| Compound | Case | Functional | Density of states within about 0.2 eV of the Fermi energy [states/eV per atom] |
|---|---|---|---|
| simple cubic germanium | (001) facet, 13.5-Å-thick slab | LDA | 0.574 |